Simulation summary

compound	symmetry	case	functional	result
hexagonal LiNbO2	P63/mmc	-1% uniaxial strain along [11-20]	PET-OMat-S+D3(BJ) (machine-learned potential)	ΔE vs. the undeformed cell 1.266 meV per atom; axial stress under uniaxial loading (tensile positive) -4.069 GPa
wurtzite ZnTe	P63mc	-0.75% uniaxial strain along [11-20]	Stillinger-Weber (force field)	ΔE vs. the undeformed cell 0.271 meV per atom; axial stress under uniaxial loading (tensile positive) -0.408 GPa
BN	P-6m2	+1% uniaxial strain along [0001]	vdW-DF-cx	ΔE vs. the undeformed cell 0.137 meV per atom; axial stress under uniaxial loading (tensile positive) 0.521 GPa
rock-salt InSe	Fm-3m	+2% uniaxial strain along [001]	PET-OMAD-S (machine-learned potential)	ΔE vs. the undeformed cell 1.777 meV per atom; axial stress under uniaxial loading (tensile positive) 1.117 GPa
monoclinic SnSi6C	Pm	-2.25% biaxial strain in the (100) plane, other dimensions held	r2SCAN+rVV10	ΔE vs. the undeformed cell 15.34 meV per atom; mean biaxial stress (tension positive) -6.220 GPa
hexagonal NaGeSb	P63mc	-1% biaxial strain in the (0001) plane	r2SCAN+SOC	ΔE vs. the undeformed cell 1.500 meV per atom; mean biaxial stress (tension positive) -0.887 GPa
monoclinic CaAl2O4	P21/m	+2.4% uniaxial strain along [100]	DFT-PBEsol	ΔE vs. the undeformed cell 6.841 meV per atom; axial stress under uniaxial loading (tensile positive) 8.721 GPa
Cu2CdSnSSe3	Cm	+3% uniaxial strain along [010], other dimensions held	DFT (LDA)	ΔE vs. the undeformed cell 6.688 meV per atom; axial stress under uniaxial loading (tensile positive) 3.306 GPa